tetragonal Cu4SiP11(101) (P-4) | r²SCAN | γ_surf 0.82 J m-2
tetragonal Zn4As2Se(110) (I-42d) | r2SCAN+rVV10 (remark: perhaps lowered by a distortion) | γ_surf 0.54 J m-2
InGa5Al2N8 (I-4m2) | r2SCAN+rVV10 | net spin moment 0.00 Bohr magnetons per atom
RbLiScHfO3N (Pmma) | r2SCAN+rVV10 | volume per atom 12.7 Å³/atom
tetragonal Gd2Lu2ScH5O5 (I-4m2) | HSE | net spin moment 0.00 Bohr magnetons per atom
Co2Ni3Zn2Ga2Ge2 (Immm) | r²SCAN | highest magnetic moment on any atom 1.31 μ_B | Js 0.00 T | abs(P(EF)) 0.00 % | FM stabilisation energy against the most favourable competing order -23 meV per magnetic atom
monoclinic YMgAlGeO6 (C2/c) | an optimally tuned hybrid (PBE-based) | tuned percentage of short-range HF exchange 32.1 % | quadratic spread of the Wannier function used to tune the functional 1.09 Å²
Ti3C2O2 (R-3m) | r2SCAN+rVV10 | shear modulus G 62 GPa | modulus of elasticity 157 GPa